Formula  Space group  Functional  Elastic stiffness constant C44 [GPa]  ν_VRH  vL (polycrystal) [km/s]  Transverse sound velocity vt of the polycrystalline aggregate [km/s]  θD^el [K]
ZnAuLaCa  F-43m  DFT-PBEsol  28.80  0.313  3.505  1.828  210.1
Ag3Mg4Ge  R-3m  PET-MAD-S 1.6 (machine-learned potential)  20.52  0.342  4.065  1.992  254.0
TaNbNi4  P-3m1  PET-OMat-S (machine-learned potential)  65.16  0.334  5.354  2.673  380.4
SnCs2Cl4I2  I4/mmm  PET-MAD-S 1.6+D3(BJ) (machine-learned potential)  10.24  0.271  2.441  1.369  138.8